Computed values

With harmonic transition-state theory on optB88-vdW//rev-vdW-DF2, we obtain for the reaction O2* → 2 O* on Ru(10-15) precovered with 0.6 cymene per nm² (1.69 nm² cell, cymene: p-cymene) (remark: the same calculation in rev-vdW-DF2 missed its lab check on clean surfaces' barriers; the search may have missed a lower arrangement of the layer; any barrier to entering the layer is left out) a decadic logarithm of the reactive sticking coefficient at 300 °C in the absence of blocking by the layer of 0.0.
Calculations on a cluster of 5 Ta atoms on α-cristobalite SiO<sub>2</sub>(101) terminated by 2.4 OSi(CH3)3 and 2.4 OH groups per square nanometer (no chemical reaction with the support) with r²SCAN+rVV10 (remark: this method missed its lab check; may include a change of the surface itself; an atom lies within the surface; the two forms lie at unlike depths, so it's no preference of shape; rests on an intact structure that is metastable against reacting with the surface; the flat form isn't level) yield an E(heaped or upright) − E(flat-lying) of -2.60 eV.
With optB88-vdW//rev-vdW-DF2, we obtain for the reaction Al(CH3)3* → Al(CH3)2* + CH3* on Al-terminated Al3Ti(110) precovered with 15.0 F per nm² (1.4 nm² cell) (remark: the same calculation in rev-vdW-DF2 missed its lab check on clean surfaces' barriers; the surface itself rearranges; the layer has a lower arrangement that the search missed; the saddle has no imaginary mode on a rigid slab; may include a further rebuilding of the surface; the saddle is mainly another motion than the bond's breaking) an activation energy (E<sub>a</sub>) relative to the adsorbed reactant state of 0.57 eV.
With HSE06 hybrid DFT, we obtain for cadmium at the aluminum position in cubic gallium aluminum phosphide (GaAl<sub>3</sub>P<sub>4</sub>) (P-43m, no. 215) (atomically ordered alloy, each species in equilibrium with its pure elemental phase) (remark: not converged with the cell's size; not checked against measurements) a formation energy E<sub>f</sub> of the defect with charge 0 for a Fermi level at the top of the valence band of 2.72 eV.
With HSE06 on r²SCAN geometries, we obtain for an O atom (bonded to 2 In and 1 Ga; 2.95 Å from the defect) at an O vacancy (charge 0; the missing O was bonded to 2 In and 2 Ga; nearest metals In at 1.7 Å, Ga at 1.7 Å, In at 2.1 Å, Ga at 2.9 Å and Ga at 3.6 Å) in amorphous In-Ga oxide (In:Ga = 2:1) (remark: such values missed their lab check; a learned potential made the glass; includes a lasting rearrangement of the glass) a ¹⁷O C_Q of 5.39 MHz.
Calculations on layered hexagonal (held flat) ZnS with Ca on 33.3% of the cation sites (stress-free, one quasi-random Zn32Ca16S48 cell) with r²SCAN+rVV10 (remark: not checked against measurements) yield a relative energy with respect to the wurtzite phase of 152.0 meV per formula unit.
With r2SCAN meta-GGA, we obtain for W migration by the vacancy mechanism in IrAl (Pm-3m) (on Al's site, paired with a vacancy of Al) a net atomic charge of W from Bader analysis, lowest-energy state of 1.27 e, a m_W, lowest-energy state of 0 μ_B, a ΔV<sub>rel</sub> (ground state) of -0.3 Å³, a shortest W-Ir distance in the lowest-energy state of 2.56 angstrom and a shortest W-Al distance in the lowest-energy state of 3.02 angstrom.
With DD-PBE0 on HSE06 geometries, we obtain for iron at the aluminum position in 2H-aluminium nitride (charge +1, spin 2, about C3v symmetry, nucleus: Al with 4 N at 1.89 Å, 5.01 Å from the atom with the most spin) a quadrupole coupling constant C<sub>Q</sub>(²⁷Al) of 0.36 MHz and a spin-up minus spin-down electron count in the atom's Voronoi cell of 0.002 electrons.
Calculations on the reaction SiHCl3* → SiHCl2* + Cl* on Ni/Si-terminated NiSi(111) precovered with 6.9 Cl per nm² (1.16 nm² cell) with harmonic transition-state theory on r²SCAN+rVV10//rev-vdW-DF2 (remark: the same calculation in rev-vdW-DF2 missed its lab check on clean surfaces' barriers; the layer rearranges into a higher form than its reference, and a lower one may exist) yield a log10(k<sub>1</sub>/s⁻¹), forward step, T = 200 °C of -10.7, a log10(k<sub>1</sub>/s⁻¹), forward step, T = 300 °C of -6.8, a log10(k<sub>1</sub>/s⁻¹), forward step, T = 400 °C of -4.1, a log10(k<sub>rev</sub>/s⁻¹) at 300 °C, per site at unit coverages of -4.1 and a decadic logarithm of the reactive sticking coefficient at 300 °C in the absence of blocking by the layer of -19.6.
With r2SCAN meta-GGA, we obtain for germanium at the yttrium position in cubic yttrium(III) oxide (Y site type: 6 × O at mean 2.28 Å, spin polarization 0 μB at q = +1 and 1 μB at q = 0) (remark: one charge is never the lowest (negative U); one vibration describes it poorly; from an extrapolated curve; such values missed their lab check) a HR factor, q = 0, starting at the q = +1 geometry of 57.
Calculations on HF<sub>2</sub>⁻-mediated Si–O bond scission in aqueous Si(OH)<sub>3</sub>-OGa(OH)<sub>2</sub>(H<sub>2</sub>O) (a molecular model of gallium silicate) (3 extra explicit H2O, [etchant] = 1 M, second alternative to the lowest path found, associative) with r²SCAN-D4/SMD//B3LYP-D4 (remark: this method missed its lab check; the metal has fewer neighbors than in many solids, so may react far more easily than its film; the metal may hold too few waters; forms with a further bridge, which can be much lower, were left out) yield an effective activation Gibbs energy at 25 °C (maximum rise above the lowest preceding minimum, reactants included) of 54.8 kJ/mol.
With r2SCAN meta-GGA, we obtain for an O atom (bonded to 1 In and 2 Ga; 3.75 Å from the defect) at an O vacancy (charge +2; the missing O was bonded to 1 In and 2 Ga; nearest metals In at 2.2 Å, Ga at 2.4 Å, Ga at 2.8 Å, Ga at 2.9 Å and Zn at 3.0 Å) in a-InGaZnO (In:Ga:Zn = 1:3:2) (remark: such values missed their lab check; a learned potential made the glass) a ¹⁷O C_Q of 5.36 MHz and an asymmetry parameter η of the electric field gradient tensor of 0.72.
Calculations on vanadium at the silicon position complexed with a carbon-on-silicon antisite in 4H-carborundum (4H polytype, charge 0, spin 1/2, on the quasi-cubic site of Si and the quasi-cubic site of Si, about C1 symmetry, nucleus: V with 4 C at 1.96 to 1.99 Å, part of the defect and with the most spin) with HSE06 hybrid DFT (remark: transition-metal guests' couplings missed their lab check; the orbital term is left out, and may be large) yield a Fermi contact contribution to the ⁵¹V hyperfine coupling of -53.5 MHz and a dipolar ⁵¹V hyperfine coupling T (A∥ = a<sub>iso</sub> + 2T) of 87.4 MHz.
With HISS + one-dimensional multiphonon theory with HSE06 coupling, we obtain for tungsten at the indium position in zinc-blende indium monophosphide (F-43m, no. 216) (total spin moment of 2 μB in the +1 charge state and 1 μB in the 0 charge state) (remark: other routes probably dominate; such values missed their lab check badly, and real capture can be far faster) an electron trapping cross-section at 300 K, direct multiphonon mechanism, trap charge +1 before capture of 1.6e-21 cm².
Calculations on the intermediate in the aqueous cleavage of the Si-C bond of Si(OH)3-CF3 (a cluster model of a low-k film, as made or after a plasma) by OH⁻ (3 further explicit waters, etchant at 1 mol/L, associative path; at this point: adduct) with ωB97M-V/SMD//B3LYP-D4 yield a Si-C Wiberg bond order (bond to the leaving group) of 0.58, an intrinsic atomic orbital partial charge on the central silicon atom of 1.74 e and a leaving C atom charge (IAO) of 0.55 e.
Calculations on the reaction Si-O + H2S → Si-SH + H-O of one molecule with one Si-O bond in borophosphosilicate glass with three B and two P to 14 Si (modelled as Si28B6P4O75) (at one 1.66 Å bond picked for a low transition state, with the attacked Si bonded to 4 O, and the leaving O to 1 P and 1 Si at an angle of 123° to the bond) with PBE0-D3(BJ) on r²SCAN+rVV10 geometries (remark: the glass is a bond-switching model) yield a calculated Γ-point band gap of the cell before the molecule is introduced of 7.81 eV, a calculated band gap E<sub>g</sub> of the simulation cell (Γ point, pre-reactive complex) of 5.96 eV, a calculated electronic gap of the cell at k = 0 in the transition state (TS) of 7.31 eV and a calculated cell bandgap at the Γ point after the reaction of 6.70 eV.
Calculations on grain-boundary Zr in fcc Rh, S11 (113)[1-10] symmetric tilt boundary (solute on the Rh site 1.3 Å away from the interface plane, boundary area of 0.84 nm² per solute atom) with r2SCAN meta-GGA (remark: this method missed its lab check) yield an E<sub>seg</sub> relative to a substitutional site in bulk Rh (negative if bound) of -0.16 eV.
With HSE06 hybrid DFT, we obtain for vanadium at the titanium position in rutile titanium(IV) oxide (total spin moment of 0 μB in the +1 charge state and 1 μB in the 0 charge state) (remark: depends on the cell's size) a ΔQ in the one-dimensional configuration coordinate diagram (+1/0) of 3.46 amu^½ Å and a maximum ionic displacement between the +1 and 0 charge states of 0.20 angstrom.
Calculations on an O vacancy near the interface of Hf<sub>0.5</sub>Zr<sub>0.5</sub>O<sub>2</sub>/SiO<sub>2</sub> on the Si(001) substrate (3.6 Å into the amorphous Hf0.5Zr0.5O2 from interface 2, the first interface of SiO2 with Hf0.5Zr0.5O2, at a site bonded to 1 Hf + 3 Zr) with TASK (remark: one site in one model; a metastable level in HSE06; a nearby site is lower; a lower state of another sort isn't counted; the same calculation in HSE06 missed its lab check) yield a defect level (+1/0) above E<sub>V</sub> of silicon of 0.44 eV.
Calculations on Si-site Cr impurity at the 30-degree Shockley partial dislocation in cubic elemental silicon (Si) (Fd-3m, no. 227) (Burgers vector 1/6⟨112⟩, line along ⟨110⟩, glide plane (111), core structure: glide set, with its core atoms paired along the line, one defect per 15.4 Å of line) with r2SCAN meta-GGA (remark: this method missed its lab check) yield a segregation energy to the dislocation with E<sub>F</sub> at VBM + 0.14 eV, sign chosen so that positive means attraction of 0.49 eV and a segregation energy to the dislocation with E<sub>F</sub> at VBM + 0.73 eV, sign chosen so that positive means attraction of 0.88 eV.
With r²SCAN on HSE06 geometries, we obtain for an oxygen vacancy defect complexed with aluminum at the germanium position in rutile germanium oxide (charge 0, spin 1/2, about C2v symmetry, nucleus: O with 3 Ge at 1.87 to 1.93 Å, 1.87 Å from the atom with the most spin) (remark: this charge is never the stable one; in a test radical the isotropic part was over 25% off the all-electron value) an a<sub>iso</sub>(¹⁷O) of -161 MHz and an A<sub>dip</sub>(¹⁷O) (A∥ = A<sub>iso</sub> + 2A_dip) of -16.3 MHz.
With rev-vdW-DF2, we obtain for SiH<sub>3</sub>SiHSiH<sub>3</sub> on Ni-terminated δ-Ni<sub>2</sub>Si(100) (b < a < c setting) with 2.9 CH<sub>2</sub>CHCH<sub>2</sub> nm⁻² preadsorbed (simulation cell of 1.05 nm² in the surface plane) (remark: the layer rearranges into a higher form than its reference, and a lower one may exist; an adsorbate has partly split; an adsorbed state may be short-lived) a minimum bond length from adsorbed-species silicon to surface nickel of 2.25 angstrom, a shortest adsorbate-surface Si-Si bond length of 2.86 angstrom, a minimum bond length from adsorbed-species hydrogen to surface nickel of 1.56 angstrom, a largest Si-H bond length inside the adsorbate of 1.75 angstrom and a longest silicon-silicon bond length in the adsorbate of 2.75 angstrom.
With r²SCAN on rescaled PBEsol geometries, we obtain for cubic nickel (Ni) (Fm-3m, no. 225) (remark: not checked against measurements) an area-normalized bulk ballistic conductance G<sub>bal</sub>/A along [001] at 300 K of 1.68 ×10¹⁵ S/m².
Calculations on a Si dangling bond (backed by three C) with N in place of the Si near the interface of SiO2 on the polar faces of 4H-SiC (model 3) (0.7 Å into the 4H-SiC from interface 1, the Si face, (0001), of 4H-SiC against SiO2) with HSE06 hybrid DFT (remark: one site in one model) yield a net magnetic moment (spin only) in charge state +1 of 1 μ_B, a N–C bond length, the shortest bond of the N atom, in charge state +1 of 1.519 angstrom, an IAO partial charge on N (charge state +1) of 0.00 e and a max. Hirshfeld spin per atom (N, q = +1) of 0.44 μ_B.